Simulation summary

| crystal | space group | system | theory | remark | surface energy [J/m²] | measured |
|---|---|---|---|---|---|---|
| NiAl5 | P2/m | (001) surface, 13.1 Å film | PBEsol | doubtful: the cells may differ in a second way, such as a distortion that only some of them made, so their differences needn't come from the stated change | 0.94 | - |
| Au-In compound AuIn₂ | Fm3̄m | (110) face, film thickness 11.6 Å | LDA | doubtful: it includes the strain energy of another functional's geometry | 0.94 | - |
| CuPt-ordered Ga2PAs | R3m | (11-20) surface, 5.9 Å film | LDA | doubtful: it includes the strain energy of another functional's geometry | 0.92 | - |
| orthorhombic tridymite (SiO2) | C2221 | (110) surface, 4.4 Å film | PBE | - | 0.53 | SiO2 (phase not stated): mean surface energy = 0.307 J/m² (silica) |
| lithium silver telluride (LiAgTe) | F4̄3m | (110) face, film thickness 6.9 Å | CHGNet 0.3.0+D3(BJ) (machine-learned potential) | - | 0.45 | - |
| ordered Ta₀.₅Nb₀.₅P₂ | Cm | (010) face, film thickness 9.7 Å | revTPSS | doubtful: it includes the strain energy of another functional's geometry | 2.10 | - |
| platinum palladium silicide (PtPdSi) | I4̄m2 | (100) face, film thickness 6.0 Å | r2SCAN | - | 1.33 | - |
| α-germanium(II) telluride | - | (112̄0) face, film thickness 4.2 Å | LAK | doubtful: it includes the strain energy of another functional's geometry | 0.15 | - |
| hafnium tantalum niobium carbide (HfTa₂NbC₄) | C2/m | (010) face, film thickness 6.3 Å | PBEsol | - | 3.65 | - |
| stannous sulfide | Pnma | (110) face, film thickness 3.8 Å | LDA | doubtful: it includes the strain energy of another functional's geometry | 0.40 | - |
| MgIn | P4/mmm | (110) surface, 11.6 Å film | LDA | - | 0.68 | - |
| niobium titanium oxide (NbTiO₄) | I4̄m2 | (100) face, film thickness 3.9 Å | r2SCAN | doubtful: it includes the strain energy of another functional's geometry | 0.70 | - |
| indium gallium sulfide (InGaS₃) | R3c | (112̄0) face, film thickness 6.4 Å | PBEsol | - | 0.40 | - |
| PbCdSnTe3 | P3m1 | (11-20) surface, 6.6 Å film | r2SCAN | doubtful: the cell's symmetry or starting geometry may have kept it from a lower structure | 0.35 | - |
| ordered Mg₀.₅Zn₀.₅Te | P3m1 | (112̄0) face, film thickness 4.4 Å | PBE+D3 | - | 0.40 | - |
| B20 CoSi | P213 | (001) surface, 11.0 Å film | PET-OMat-S (machine-learned potential) | - | 1.88 | - |
| ordered Sb₂Se₁.₅Te₁.₅ | C2/m | (010) face, film thickness 8.3 Å | PBEsol | - | 0.36 | - |
| tantalum tungsten nitride (TaWN₂) | Imm2 | (100) face, film thickness 8.7 Å | r2SCAN | - | 2.42 | - |
| ordered CoGe₀.₅Si₀.₅ | P2₁ | (100) face, film thickness 13.6 Å | PBEsol | doubtful: it includes the strain energy of another functional's geometry | 1.80 | - |
| MnP-type molybdenum monoarsenide | - | (100) face, film thickness 9.1 Å | PET-MAD-S 1.6 (machine-learned potential) | - | 2.26 | - |
| Cd3S2Se | P3m1 | (11-20) surface, 6.4 Å film | LDA | doubtful: it includes the strain energy of another functional's geometry | 0.50 | - |
| wurtzite cadmium(II) selenide | P6₃mc | (112̄0) face, film thickness 6.4 Å | MACE-MPA-0 (machine-learned potential) | - | 0.27 | - |
| BiSbSeTe₂ | Cm | (010) face, film thickness 8.5 Å | LAK | doubtful: it includes the strain energy of another functional's geometry | 0.22 | - |
| SrMg2N2 | P-3m1 | (11-20) surface, 3.6 Å film | rSCAN | doubtful: it includes the strain energy of another functional's geometry | 1.29 | - |
| AlAs₄Ga₄P | Imm2 | (100) face, film thickness 8.0 Å | PBEsol | - | 0.75 | - |
| D03 triiron silicide | - | (110) face, film thickness 7.9 Å | MACE-MPA-0 (machine-learned potential) | - | 2.16 | - |
| Ti-Mo compound TiMo₅ | P2/m | (100) face, film thickness 11.0 Å | PW91 | doubtful: it includes the strain energy of another functional's geometry | 3.11 | - |
| CrSn2 | P6222 | (0001) surface, 12.4 Å film | PBE | doubtful: it includes the strain energy of another functional's geometry | 0.32 | - |
| iron cobalt boride (FeCoB) | Fmmm | (110) face, film thickness 3.6 Å | PET-OMat-S (machine-learned potential) | - | 2.59 | - |
| AlAsGaSb | P3m1 | (112̄0) face, film thickness 6.3 Å | PBE | - | 0.47 | - |
| Fe-Ru compound FeRu | P4/mmm | (110) face, film thickness 9.1 Å | RPBE | doubtful: it includes the strain energy of another functional's geometry | 2.72 | - |
| ordered Ta₀.₅Nb₀.₅Te₄ | P422 | (100) face, film thickness 19.9 Å | PBE | - | 0.09 | - |